Simulation summary

Q: What does RPBE on r2SCAN geometries give for Fe on Nb's site in NbSi2 (P6222)?
A: The Fe magnetic moment is 0.92 Bohr magnetons.

Q: What does RPBE on r2SCAN geometries give for vacancy-mediated migration of iron in pentatitanium trisilicide (#193) (Ti-site substitutional–vacancy pair, vacancy also on the Ti site)?
A: The magnetic moment of Fe at the transition state is 1.60 Bohr magnetons.

Task: estimate the r2SCAN result for the point defect Fe_{i} in titanium (#194).
Answer: Fe magnetic moment 0 Bohr magnetons, relaxation volume 12.3 Å^3 and closest Fe-Ti contact 2.05 Å

Task: estimate the r2SCAN result for migration of the iron interstitial in niobium diboride (#191).
Answer: μ(Fe) in the lowest-energy state 0 Bohr magnetons, ΔV_rel (ground state) 16.6 Å^3 and shortest Fe-B distance in the lowest-energy state 1.91 Å

Q: What does optB86b-vdW on r2SCAN geometries give for Fe migration by the interstitial mechanism in MoP (P-6m2)?
A: The magnetic moment of Fe at the transition state is 0.66 Bohr magnetons.

Q: What does PBEsol on r2SCAN geometries give for migration of the iron interstitial in cobalt disilicide (#225)?
A: The magnetic moment of Fe at the transition state is 1.10 Bohr magnetons.

Task: estimate the RPBE on r2SCAN geometries result for Fe migration by the vacancy mechanism in WC (P-6m2) (on W's site, paired with a vacancy of W).
Answer: magnetic moment of Fe at the transition state 0.59 Bohr magnetons

Q: What does PBEsol on r2SCAN geometries give for vacancy-mediated migration of iron in dimolybdenum carbide (#60) (replacing molybdenum, paired with a molybdenum vacancy, with a < c < b)?
A: The μ(Fe) in the lowest-energy state is 1.46 Bohr magnetons.

Q: What does optB86b-vdW on r2SCAN geometries give for the point defect Fe_{N} in tantalum nitride (#187)?
A: The Fe magnetic moment is 0 Bohr magnetons.

Q: What does r2SCAN give for vacancy-mediated migration of iron in tantalum hemicarbide (#164) (Ta-site substitutional–vacancy pair, vacancy also on the Ta site)?
A: The μ(Fe) in the lowest-energy state is 2.79 Bohr magnetons, the ΔV_rel (ground state) is -5.8 Å^3 and the shortest Fe-C distance in the lowest-energy state is 2.12 Å.